| Crystal | Space group | Case | Theory | Remark | Result |
|---|---|---|---|---|---|
| kesterite Cu2ZnSnS4 | - | gallium dopant on a tin site, 1 out of 4 | DFT-PBE | - | substitution energy -0.64 eV |
| GaP | - | thin (11-20)-oriented layer, thickness ≈ 8 Å | DFT-PBE | - | electron affinity 3.80 eV |
| Al4PAs2Sb | P-42m | Se substituting for P, 1 in 4 | DFT-r2SCAN | - | substitution energy 0.60 eV |
| tetragonal SrHfO3 | - | (100) slab, d_slab = 5.7 Å | DFT-PBEsol | - | ionization energy 5.34 eV |
| SnZnS2 | #160 | nanosheet, 2 ML | DFT (LDA) | - | mean electron mass 0.52 m_e |
| ordered WNbSe0.5S1.5Te2 | #156 | - | PET-OMat-S (machine-learned potential) | doubtful: it includes the strain energy of another functional's geometry | energy of mixing from WNbS2Te2 and WNbSe2Te2 in the P3m1 structure 5.745 meV/atom |
| ScIn3O6 | #146 | - | DFT-PBEsol | - | energy of formation -2.24 eV/atom |
| beta′-AuZn | - | indium dopant on a gold site, x_In = 25% | PW91 | - | density of states within about 0.4 eV of the Fermi level 0.268 states/eV per atom |